Computed values

PBEsol run on monoclinic InGaO3 (space group C2/m), (100) surface, 12.7 Å slab finished: EA = 5.0 eV